First-principles data

When oxygen vacancy with incorporated nitrogen near the interface between amorphous HfO2 and the amorphous In3GaZn2O8 beneath it (a-HfO2 side of interface 2, d = 0.0 Å) is calculated with HSE (remark: one site in one model; includes a wider rearrangement of the stack; this method missed its lab check), the transition level above valence band of amorphous In3GaZn2O8 (+4/+3) is 1.14 eV.
When the reaction HBr* + O* → OH* + Br* on Mo(111) is calculated with rev-vdW-DF2 (remark: this method missed its lab check), the activation barrier from the separately adsorbed reactants is 0.02 eV.